crystal, space group, system, method, remark, result
Cu2Co2PtNi, P4/mmm, -1% biaxial strain in the (001) plane, r2SCAN+SOC, -, magnetic moment 0.73 μ_B/atom
rhombohedral K2NaYI6, R3, -, GGA-PBEsol, -, θD from the mean sound velocity 103.7 K
cubic Al4As3Bi, P-43m, -, r²SCAN, -, B0 66 GPa
rhombohedral BaCdS2, R-3m, -, GGA-PBEsol, -, electron effective mass 0.38 m_e
orthorhombic MoS3, Pnma, -, HSE, -, theoretical band gap 1.46 eV
triclinic InBiTa2O8, P-1, biaxially strained by +1.6% in the (001) plane, HSE, -, lowest zone-centre optic mode frequency (negative when imaginary) 44.89 cm-1
trigonal ZrSn2Te6, P-31m, -, rVV10, -, ΔHf -0.29 eV/atom
Mg2La3Zn, Cmmm, -, GGA-PBEsol, without LO-TO splitting, ω_max(Γ) 213 cm-1
AlBN2, Cm, at 4.5 GPa, HSE, -, theoretical band gap 4.25 eV
TaV2, I4/mmm, -, GGA-PBEsol, -, "N(E) within ~0.2 eV of EF 1.431 states/eV per atom; average Fermi velocity 3.603 10⁵ m/s; free-carrier plasma energy averaged over all directions 6.251 eV; ħω_p,ab 6.781 eV; intraband plasma energy for polarisation parallel to the c axis 5.027 eV; product of resistivity and electron mean free path, averaged over directions 5.307 10⁻¹⁶ Ω m²"
NiC2N2SeS, Cm, +1.5% uniaxial strain along [010], rVV10, without LO-TO splitting, ω_max(Γ) 2107 cm-1
tetragonal CsRbK2Se2, P4mm, -, PET-MAD-S 1.6 (machine-learned potential), -, ΔHf -1.29 eV/atom